formula  symmetry  system  method  result
CaNiGa₄  Pmma  neutral native Ca interstitial (Caᵢ), 24-atom supercell  PBEsol  displacement d_max of the most displaced host atom 0.831 Å
V₄ZnAlC₂  P6̄m2  -  HSE06  calculated band gap 0.0 eV
TiTaC₂  P4mm  substitutional Pb on the Ta site (PbTa) (site 1 of 3), on 1 of 12 sublattice sites  r2SCAN  substitutional energy 8.8 eV
Pt₄Cu (110) surface  I4/m  8.6 Å slab  r2SCAN+SOC  E_vac − E_F 5.4 eV